{"compound": "rhombohedral Pb3(BO3)2", "space_group": "R-3", "method": "the RPA on parting layers (on PBEsol's orbitals, with r2SCAN+rVV10's spacing and relaxation)", "RPA exfoliation energy [meV/Å^2]": 10.1}
{"compound": "orthorhombic NiRhSi2", "space_group": "Pmc2_1", "method": "r²SCAN", "elastic shear modulus [GPa]": 92, "Young's modulus E [GPa]": 238}
{"compound": "trigonal ScPt2In2", "space_group": "P-3m1", "method": "r²SCAN", "total magnetic moment per atom [μ_B/atom]": 0.00}
{"compound": "monoclinic Bi2O2(SO4)", "space_group": "C2/c", "system": "(001) surface", "method": "r²SCAN", "E_surf [J/m²]": 0.44}
{"compound": "rhombohedral NbHTe2", "space_group": "R3m", "method": "optB86b-vdW", "volumetric mass density [g/cm³]": 7.13, "formation energy with respect to competing phases [meV per atom]": -132}
{"compound": "monoclinic MgIrO4", "space_group": "P2_1/c", "method": "r²SCAN", "elongation of the equilibrium crystal shape": 1.5, "equilibrium crystal shape (ECS) flatness": 1.022, "relative area of the most exposed facet family in the Wulff construction [%]": 55, "Wulff-averaged surface energy [J/m²]": 1.22, "formation energy E_f of 5 nm NPs [eV atom⁻¹]": -1.344, "Wadell sphericity of the Wulff polyhedron": 0.88}
{"compound": "thortveitite-type scandium disilicate", "method": "HSE06", "remark": "without LO-TO splitting", "ω_max(Γ) [cm-1]": 1162}
{"compound": "triclinic Cu2HgSnTe2S2", "space_group": "P1", "system": "(111) surface", "method": "r2SCAN+rVV10", "remark": "may be polar", "E_surf [J/m²]": 0.51}
{"compound": "AgCuSe4", "space_group": "P212121", "method": "rev-vdW-DF2", "average volume per atom [Å^3/atom]": 22.6}
{"compound": "orthorhombic Rb2AuCd", "space_group": "Cmcm", "method": "r2SCAN+rVV10", "total magnetic moment per atom [μ_B/atom]": 0.00}
{"compound": "trigonal Sr2PdIn6", "space_group": "P-3m1", "system": "(21-30) surface", "method": "r²SCAN", "E_surf [J/m²]": 0.64}
{"compound": "monoclinic V32C15N", "space_group": "C2", "system": "no spin", "method": "r²SCAN", "ΔE_f [eV atom⁻¹]": -0.60}